DFT results

Crystal, Symmetry, Method, Remark, Energy of mixing from WNbS2Te2 and WNbSe2Te2 in the P3m1 structure [meV/atom]
WNbSeSTe2, "P3m1, no. 156", optB88-vdW, doubtful: it includes the strain energy of another functional's geometry, 11.17